Simulation summary

According to DFT (r2SCAN), ScAl(BO3)2 (R-3) has a specific heat capacity at constant volume c_V (T = 298 K) of 0.776 kJ/(kg K). According to HSE06 + spin-orbit coupling, electrons in the conduction band of trigonal Mo3Se4S2 (#156) has a Seebeck coefficient at 300 K and a carrier concentration of 1e+18 cm⁻³ of -476 uV/K, a Seebeck coefficient at 300 K and a carrier concentration of 1e+19 cm⁻³ of -279 uV/K, a Seebeck coefficient at 300 K and a carrier concentration of 1e+20 cm⁻³ of -94 uV/K and a Seebeck coefficient at 300 K and a carrier concentration of 1e+21 cm⁻³ of -11 uV/K.